{"formula": "bare (111)-oriented iridium surface", "case": "surface Ir atom (bonded to 9 Ir, and to F of the adsorbate; level with the adsorbate-free surface's top heavy atom; one of 3 alike) beside reacted SF6 (split into F3S (on Ir) and 3 × F (on Ir)), coverage 0.98 per nm²", "xc": "r2SCAN ΔSCF on r2SCAN+rVV10 geometries", "remark": "its lab check passed, but had no case like this; other products may be lower", "Ir 4f7/2 binding energy (referenced to the Fermi level, calibrated to one measured line) [eV]": 60.88, "XPS chemical shift of Ir 4f7/2 from the substrate component [eV]": 0.07, "Ir 4f7/2 core-level shift excluding final-state screening, relative to the same line of the substrate [eV]": 0.07, "final-state contribution to the Ir 4f7/2 core-level shift relative to the substrate peak [eV]": 0.00}